Ir2Sn3 (C2/c) by r2SCAN → mean Bader charge (Ir) -1.11 e, mean Bader charge (Sn) 0.74 e